With MS2, we obtain for BaSr2Nb2O8 [R3m, #160] (remark: doubtful: it includes the strain energy of another functional's geometry) an excess enthalpy over a mechanical mixture of R-3m Ba3Nb2O8 and R-3m Sr3Nb2O8 of 15.88 meV atom⁻¹.